DFT results

* SiH<sub>3</sub>SiHSiH<sub>3</sub>(ads) on Si-terminated t-WSi<sub>2</sub>(112) with preadsorbed Si (14.5 nm⁻²), in-plane cell area 1.24 nm²: RPBE//rev-vdW-DF2 (remark: the same calculation in rev-vdW-DF2 missed its lab check on clean surfaces; an adsorbed state may be short-lived; the search may have missed a lower arrangement of the layer) formation energy (against SiH4(g) and H2(g)) -0.22 eV, change in adsorption energy from the clean surface (positive if weaker) 0.09 eV
* silicon (100)-(2×1) with a single fluorine on each dimer atom, etch step F(g) → F (on the site's own Sn), with none of the surface's bonds parted (the first reaction of F• near the Sn-Si back bond of (*Si)2SnF2; once the site has reacted with 1 F2; Sn in place of the reacting Si atom), surface area of 1.18 nm² per cell: HSE06-D3(BJ)//r²SCAN+rVV10 (remark: this method missed its lab check on barriers; a barrierless path may exist; another bond may react more easily; its electronic state is in doubt; semilocal DFT tends to lower or remove radicals' barriers; the etchant has already bound at the start; the saddle covers only part of the step; the saddle may be that of another motion) reverse barrier 0.17 eV
* Si dangling bond (backed by two Si and one O) with added CH3 near the interface of SiO2 on Si0.75Ge0.25(001) strained to Si, distance from interface 2 into the Si<sub>0.75</sub>Ge<sub>0.25</sub>: 0.8 Å: r²SCAN (remark: one site in one model; shallow levels aren't counted; a lower structure may be missing; its depth differs with its charge) stable charge across the gap of Si0.75Ge0.25 0.00 e
* dissociation of adsorbed RhCl3 into adsorbed RhCl2 and Cl on H-precovered Rh(111) (11.9 H atoms per nm²), in-plane cell area 1.01 nm²: harmonic transition-state theory on rev-vdW-DF2 (remark: this method missed its lab check on clean surfaces' barriers; may be too fast, as any rise to the separated fragments isn't counted) log10 of the forward rate constant in s⁻¹ (200 °C) 9.8, log10 of the forward rate constant in s⁻¹ (300 °C) 10.3, log10 of the forward rate constant in s⁻¹ (400 °C) 10.7, log10 of the reaction probability per collision from the gas (300 °C, if the layer doesn't block it) 0.0
* a-HfO<sub>2</sub>, initially bare, with O swapped for 2 F at 2.5 nm⁻², recoil ejection of HfF from the surface, outward-normal kick to the whole HfF group, 2 Hf-O and 2 Hf-F bonds to the surface, Hf 1.83 Å below the highest atom, 1.19 nm² cell, 0 K: HSE06 on r²SCAN geometries (remark: not checked against measurements; a learned potential made the glass) frozen-atom removal energy (to take neutral HfF far away with every atom frozen) 19.74 eV
* wurtzite AlN (space group P6<sub>3</sub>mc, hexagonal), V<sub>Al</sub>-Y<sub>Al</sub> complex, charge -3, atom: Y with 5 N at 2.08 to 2.48 Å, part of the defect: HSE06 ΔSCF on r²SCAN geometries (remark: such values missed their lab check, which had only other elements) core-level Y 3d binding-energy shift (relative to Y on Al's site at charge 0) -1.53 eV
* β-Ga2O3 (space group C2/m), interstitial Ni, charge +2, 2 unpaired electrons: HSE06 distance from Ni to O (the nearest O) 1.91 Å, stretching force constant between Ni and O (the nearest O) 10.0 eV/Å², distance from Ni to O (the 2nd to 3rd nearest O) 1.99 Å, stretching force constant between Ni and O (the 2nd to 3rd nearest O) 6.4 eV/Å², distance from Ni to O (the 4th to 5th nearest O) 2.09 Å, stretching force constant between Ni and O (the 4th to 5th nearest O) 2.9 eV/Å²
* IrCl(CO)<sub>3</sub> adsorbed on Ir(111) already carrying 15.5 Zn adatoms per square nanometre, in-plane cell area 1.03 nm²: optB88-vdW//rev-vdW-DF2 (remark: the same calculation in rev-vdW-DF2 missed its lab check on clean surfaces; it may split as it lands; it binds differently on the clean surface) change in adsorption energy from the clean surface (positive if weaker) 1.80 eV